monoclinic K2Cu2TiSe4 [#8] | GGA-PBE | calculated electronic band gap 1.56 eV